DFT results

Within r2SCAN+rVV10, tricarbonyl(1,3-cyclohexadiene)ruthenium adsorbed on a full inhibitor layer of 3-hexyne (bound by hexyne → C6H9* + ½ H2; 2.7 per nm²) on bare Cu(111) (1.48 nm² cell) (remark: not checked against measurements) is found to have a ΔE_ads for the molecularly adsorbed state (negative = stable) of -0.53 eV. Within optB88-vdW//r2SCAN+rVV10, WCl5 adsorbed on clean Mo(110) (1.12 nm² of surface per supercell) (remark: not checked against measurements) is found to have a ΔE_ads for the molecularly adsorbed state (negative = stable) of -5.56 eV.